DFT results

triclinic RhY3Si3 (P-1, No. 2), Bi incorporated on the Si sublattice (Bi_Si) (next to 1 Rh, 1 Si and 7 Y), 1 in 12
functional: optB88-vdW
remark: doubtful: it includes the strain energy of another functional's geometry
substitution energy E_sub: 0.9 eV

Ti5Nb3C2N6 (Pm), Sb substituting for Nb (next to 1 C and 5 N), 1 in 6
functional: DFT (PBEsol)
substitution energy E_sub: 6.3 eV

trigonal Hf2ScBa3O9 (P-3m1, No. 164), Zr incorporated on the Hf sublattice (Zr_Hf), 1 in 4
functional: DFT (PBEsol)
substitution energy E_sub: 0.2 eV

HfZr2TaSe8 (C2/m), Sb substituting for Se (site 4 of 4), 1 in 16
functional: HSE06+D3(BJ)
remark: doubtful: it includes the strain energy of another functional's geometry
substitution energy E_sub: 2.6 eV

In7GaSe6S2 (P3m1), Pb substituting for In (site 2 of 7), 1 in 21
functional: r²SCAN+rVV10
substitution energy E_sub: 1.5 eV

Pb4SeTe3 (Pmmm), Ga substituting for Pb (site 2 of 3), 1 in 16
functional: mBEEF
remark: doubtful: it includes the strain energy of another functional's geometry
substitution energy E_sub: 1.0 eV

cubic Ir7Sc4Ge6 (Im-3m, No. 229), Ga incorporated on the Ge sublattice (Ga_Ge), 1 in 12
functional: PET-OMAD-S (machine-learned potential)
substitution energy E_sub: 0.4 eV

triclinic W2Nb2S5Se3 (P1, No. 1), Sb incorporated on the Se sublattice (Sb_Se) (site 3 of 3), 1 in 6
functional: HSE06 hybrid DFT
remark: doubtful: it includes the strain energy of another functional's geometry
substitution energy E_sub: 2.4 eV

monoclinic GeSi5 (Pm, No. 6), As incorporated on the Ge sublattice (As_Ge), 1 in 8
functional: DFT-LDA
remark: doubtful: it includes the strain energy of another functional's geometry
substitution energy E_sub: 0.3 eV

rhombohedral BiLa3O6 (R-3, No. 148), P incorporated on the O sublattice (P_O) (site 2 of 2), 1 in 24
functional: r²SCAN+D3(BJ)
remark: doubtful: it includes the strain energy of another functional's geometry
substitution energy E_sub: 5.0 eV

monoclinic BiSb3Se6 (P2_1/m, No. 11), S incorporated on the Se sublattice (S_Se) (site 4 of 6), 1 in 24
functional: DFT (PBEsol)
substitution energy E_sub: -0.1 eV

A15 IrNb3, Cu incorporated on the Ir sublattice (Cu_Ir), 1 in 8
functional: DFT (PBEsol)
substitution energy E_sub: 2.0 eV